RuRh3Al4 (space group P4/mmm) was studied in optPBE-vdW, where its volume per atom equals 14 A^3/atom. LuSiO (space group R-3m) was studied in r2SCAN meta-GGA (remark: doubtful), where its conduction-band effective mass equals 0.81 m_0. Mg3Sn2ZnO6 (space group P4mm) (P = 1.5 GPa) was studied in r2SCAN meta-GGA, where its conduction-band effective mass equals 0.34 m_0. Within HISS, Pu4As3P (space group Pm-3m) is found to have a theoretical band gap of 0.0 eV. BiAlO3 (space group P21/m) was studied in HSE06 hybrid DFT, where its volume per atom equals 13 A^3/atom. CrIn2Se2S2 (space group Imma) (in the ferromagnetic phase) was studied in r2SCAN meta-GGA, where its formation energy from the elements equals -0.8 eV/atom. Within GGA-PBEsol, La3Cu2Sn4 (space group C2/m) is found to have a formation energy from the elements of -0.7 eV/atom. Within GGA-PBEsol, TaSi3C4 (space group Amm2) (P = 12 GPa) is found to have a volume per atom of 11 A^3/atom. Within PBEsol+SOC, LaCo (space group P63/mmc) ((0001)-plane biaxial strain: +0.5%) is found to have a DOS within ~0.2 eV of EF of 0.697 states/eV per atom, a largest local spin magnetic moment μ_spin of 0.701 μ_B and a largest orbital moment magnitude on any atom of 0.027 μ_B. LiAgIn2Se4 (space group I-4) ((100)-plane biaxial strain: +1%) was studied in GGA-PBEsol, where its conduction-band effective mass equals 0.10 m_0. Within r2SCAN meta-GGA, C6H3I2NO3 (space group P-1) (remark: doubtful: it includes the strain energy of another functional's geometry) is found to have a formation energy from the elements of -0.2 eV/atom. TiRu6Ge6 (space group P6/mmm) was studied in HSE06 hybrid DFT (remark: doubtful: it includes the strain energy of another functional's geometry), where its formation energy from the elements equals -0.3 eV/atom.